Calculated properties

Compound & Symmetry & Case & Theory & Result \\
\hline
Na2LaYS4 & P2/m & on the lattice of Na2LaYSe4 & hybrid DFT (HSE06) & mean nearest-neighbour distance 2.911 Å; average S-site bond length (6 nearest neighbors) 3.010 Å \\
Hf3TiFe2 & Amm2 & on the lattice of Hf3TiRu2 & DFT-PBEsol & mean nearest-neighbour distance 2.705 Å; average Fe-site bond length (8 nearest neighbors) 2.717 Å \\
AlC$_{2}$Nb$_{5}$ & P$\bar{6}$m2 & in the Zr$_{5}$AlC$_{2}$ lattice & DFT (r2SCAN) & mean nearest-neighbour distance 2.498 Å; first-shell ⟨d⟩ at the Nb site 2.797 Å \\
CaCdHP & R$\bar{3}$m & in the CaZnPH lattice & DFT-PBEsol & mean nearest-neighbour distance 2.189 Å; first-shell ⟨d⟩ at the Cd site 1.862 Å \\